First-principles data

| crystal | space group | case | theory | remark | result |
|---|---|---|---|---|---|
| full-Heusler TiFe2Ge | Fm-3m | - | SCAN | - | calculated band gap 0.66 eV |
| orthorhombic Cu3AsTe4 | Pmn21 | +1.5% (001) biaxial strain, out-of-plane dimension fixed | PET-OMat-S (machine-learned potential) | - | energy relative to the unstrained cell 4.291 meV/atom; mean in-plane stress, positive in tension 1.638 GPa |
| tetragonal KLaRu2O6 | P4/mmm | - | SevenNet-l3i5 (machine-learned potential) | - | elastic constant C44 51.76 GPa; Poisson's ratio (Hill average) 0.343; longitudinal speed of sound in a polycrystal 6.272 km/s; transverse speed of sound in a polycrystal 3.063 km/s; elastic Debye temperature 439.6 K |
| tetragonal NbWCo8 | P4/m | - | MACE-MPA-0 (machine-learned potential) | - | volume 11.8 Å³/atom |
| orthorhombic ordered SrPtSi0.5Ge2.5 | Amm2 | - | BLYP | doubtful: it includes the strain energy of another functional's geometry | energy of formation -0.53 eV/atom |
| trigonal SnPt2S2Se4 | P3m1 | -2.4% uniaxial deformation along [1-100] | rev-vdW-DF2 | - | density of states within about 0.2 eV of the Fermi level 0.134 states/eV per atom; energy relative to the unstrained cell 4.119 meV/atom; uniaxial stress, positive in tension -2.516 GPa |
| Fe3CoPt2 | P2/m | -3.6% biaxial strain in the (010) plane | PBEsol+DMFT | - | largest lasting moment of a d shell in the paramagnet 2.336 μB; largest instantaneous moment of a d shell 2.646 μB |
| rhombohedral CsScSSe | R3m | - | PBEsol | - | elastic constant C13 26.99 GPa; elastic constant C33 101.3 GPa; elastic constant C44 29.54 GPa; Poisson's ratio (Hill average) 0.247; longitudinal speed of sound in a polycrystal 4.322 km/s; transverse speed of sound in a polycrystal 2.506 km/s |
| SrPbO3 | Pm-3m | - | HSE06 | - | density of states within about 0.2 eV of the Fermi level 0.062 states/eV per atom; shear modulus (Hill average) 71.14 GPa; Young's modulus (Hill average) 181.4 GPa; elastic constant C11 261.8 GPa; elastic constant C12 70.50 GPa; elastic constant C44 58.27 GPa |
| MgInB4 | P6/mmm | - | HSE12 | - | calculated band gap 0.00 eV |
| Nb2AlC MAX phase | P63/mmc | +1.2% uniaxial strain along [11-20] | r2SCAN | - | mean transverse strain -0.295 % |
| tetragonal TaAs | I41md | -2% uniaxial deformation along [100] | HSE06 | - | volume 17.1 Å³/atom |
| rhombohedral YSc3Ru6Ni2 | R3m | - | BLYP | doubtful: it includes the strain energy of another functional's geometry | energy of formation -0.45 eV/atom |
| rhombohedral Co2Pt2Rh3 | R3m | - | MACE-MPA-0 (machine-learned potential) | - | volume 14.0 Å³/atom |
| tetragonal Hf5Mn4Ru | P4/mmm | - | PBEsol | - | energy of formation -0.28 eV/atom |
| rhombohedral LaFCl2 | R3m | +0.5% uniaxial deformation along [1-100] | HSE06+BSE | doubtful | binding energy of the lowest direct exciton 1.412 eV; energy of the lowest bright exciton 4.722 eV; refractive index at 589 nm with excitons 1.879 |
| tetragonal ordered Cd0.8Mg0.2O | I4/m | - | PBEsol | - | volume 12.4 Å³/atom |
| Ti2Ni4ZnAl | P-3m1 | -1.2% uniaxial strain along [1-100] | HSE06 | - | volume 13.0 Å³/atom |
| CoCu2 | P21/m | - | PBEsol | not the ground state | density 9.389 g/cm³; mean distance to the nearest neighbour 2.441 Å; lattice constant a 3.585 Å; lattice constant b 3.520 Å; lattice constant c 5.514 Å; β of the conventional cell 109.0 ° |
| monoclinic La2NiCu | P21/m | - | PBEsol | - | density of states within about 0.2 eV of the Fermi level 0.965 states/eV per atom |
| orthorhombic ordered AlAs0.8Sb0.2 | Imm2 | (001) in-plane biaxial strain of +2.4% | r2SCAN50 | - | calculated smallest direct gap 3.632 eV |
| hexagonal Y3PdNiCuAl3 | P-6 | - | SevenNet-0 (machine-learned potential) | - | energy of formation -0.68 eV/atom |
| LuVPO | Pmma | - | PBEsol | - | highest zone-centre vibration of the computed cell 656.4 cm⁻¹; largest spin moment on one atom 1.651 μB |
| rhombohedral AgSmO2 | R-3m | - | HSE06 | - | largest spin moment on one atom 5.013 μB |
| monoclinic Ag2CaI4 | C2/m | - | PBEsol | - | calculated smallest direct gap 2.117 eV |
| hexagonal IrNi3SiGe | P-6m2 | - | PET-OMat-S (machine-learned potential) | - | lowest optical phonon at the zone centre (negative if imaginary) 37.64 cm⁻¹ |
| monoclinic Y6CP2S3 | C2/m | strained +3% in shear between [100] and [010] | r2SCAN | - | mean distance to the nearest neighbour 2.668 Å; shortest distance from S to its first shell of neighbours 2.763 Å; longest distance from S to its first shell of neighbours 2.983 Å |
| rhombohedral LaAg4Al3 | R-3m | - | SCAN | - | density of states within about 0.2 eV of the Fermi level 0.370 states/eV per atom |
| tetragonal MgTl2HfTe4 | P42/mcm | - | HSE06 | doubtful: it includes the strain energy of another functional's geometry | energy of formation -0.59 eV/atom |
| tetragonal ordered Mg0.5Zn0.5S | P-4m2 | +1.5% (001) biaxial strain, out-of-plane dimension fixed | LDA | - | calculated smallest direct gap 2.432 eV |
| monoclinic NbMo2S3Se3 | Cm | - | HSE06+D3(BJ) | - | energy of formation -0.98 eV/atom |
| cubic Co7Sn | Fm-3m | +2.4% strain along the [110] axis, no transverse cell relaxation | PBEsol | - | energy relative to the unstrained cell 6.680 meV/atom; uniaxial stress, positive in tension 7.489 GPa |